Compound; Space group; System; Method; Remark; Energy of the lowest plasmon for the best-conducting or the mean polarisation [eV]
1T-TiTe2; No. 164; -; r²SCAN+D4, for the best-conducting or the mean polarisation; -; 17.64
tetragonal SnPt3Mg3Ge2; No. 119; -; r²SCAN, for the best-conducting or the mean polarisation; -; 16.00
Li2Ag2Al; R-3m; -; r²SCAN, for the best-conducting or the mean polarisation; -; 3.18
hexagonal NbHgS2; No. 187; wavelength: 633, thickness: 10; r²SCAN, for the best-conducting or the mean polarisation; -; 1.40
cubic NiSb2; No. 205; -; r²SCAN, for the best-conducting or the mean polarisation; -; 17.06
Pd5Ga3; Cmmm; -; r²SCAN, for the best-conducting or the mean polarisation; -; 14.42
hexagonal Ga3Rh4SrGe3; No. 187; -; r²SCAN, for the best-conducting or the mean polarisation; -; 15.16
trigonal TiBF; No. 164; -; r²SCAN+rVV10, for the best-conducting or the mean polarisation; -; 5.50
orthorhombic PtSrGe; No. 62; -; r²SCAN, for the best-conducting or the mean polarisation; -; 13.49
rhombohedral MoSe2S2; No. 148; -; r²SCAN, for the best-conducting or the mean polarisation; above a zero of ε1 at 0.48 eV that is too damped to count; 9.47
tetragonal AuVTi2; No. 131; -; r²SCAN+rVV10, for the best-conducting or the mean polarisation; -; 13.74
orthorhombic BeOsZr; No. 62; wavelength: 450, thickness: 10; PBEsol, for the best-conducting or the mean polarisation; -; 20.37
tetragonal In2Au2MgLi3; No. 115; -; r²SCAN, for the best-conducting or the mean polarisation; -; 2.47
orthorhombic AgS2; No. 58; -; r²SCAN, for the best-conducting or the mean polarisation; -; 2.18
tetragonal ZnPt5Mg4Ge5; No. 82; wavelength: 633, thickness: 10; PBEsol, for the best-conducting or the mean polarisation; above a zero of ε1 at 2.66 eV that is too damped to count; 16.50
Pd6SnTe2; I4mm; -; r²SCAN, for the best-conducting or the mean polarisation; above a zero of ε1 at 0.82 eV that is too damped to count; 14.50
half-Heusler PdMgSb; -; wavelength: 633, thickness: 10; PBEsol, for the best-conducting or the mean polarisation; -; 1.97
cubic AuTcSc2; No. 225; wavelength: 633, thickness: 10; r²SCAN, for the best-conducting or the mean polarisation; -; 7.71
tetragonal Rh5TiScP2; No. 123; wavelength: 405, thickness: 10; r²SCAN, for the best-conducting or the mean polarisation; -; 18.58
rhombohedral Ba4LiO3; No. 166; -; r²SCAN, for the best-conducting or the mean polarisation; -; 2.09
orthorhombic In2CsC4; No. 51; -; r²SCAN+rVV10, for the best-conducting or the mean polarisation; -; 7.06
cubic Zn4MgCa; No. 216; -; r²SCAN, for the best-conducting or the mean polarisation; -; 11.44
tetragonal AcTe3S; No. 129; wavelength: 633, thickness: 10; r²SCAN, for the best-conducting or the mean polarisation; -; 13.47
hexagonal Hg3Li; No. 194; -; r²SCAN, for the best-conducting or the mean polarisation; -; 8.13
monoclinic Y5Se7; No. 12; -; r²SCAN, for the best-conducting or the mean polarisation; -; 1.08
Ruddlesden-Popper MoSr2O4; -; -; r²SCAN+rVV10, for the best-conducting or the mean polarisation; -; 0.96
orthorhombic PbCdNa7; No. 22; -; r²SCAN, for the best-conducting or the mean polarisation; -; 7.40
cubic SnPdMg; No. 216; -; r²SCAN, for the best-conducting or the mean polarisation; -; 2.72
Mg6RhAl2; P-62m; -; r²SCAN, for the best-conducting or the mean polarisation; -; 12.32
MgPd2In; Fm-3m; wavelength: 633, thickness: 10; PBEsol, for the best-conducting or the mean polarisation; above a zero of ε1 at 2.66 eV that is too damped to count; 12.04
tetragonal TaSi2; No. 139; -; r²SCAN+rVV10, for the best-conducting or the mean polarisation; above a zero of ε1 at 1.41 eV that is too damped to count; 20.90
cubic GeSb; No. 225; wavelength: 532, thickness: 10; PBEsol, for the best-conducting or the mean polarisation; -; 4.85